Simulation summary

orthorhombic Co₅B₁₆ (011) surface [Pmma], no spin
functional: r²SCAN
workfunction: 5.23 eV

cubic Be₃ZnSe₄ (310) surface [P4̄3m]
functional: r²SCAN
γ_surf: 0.77 J m-2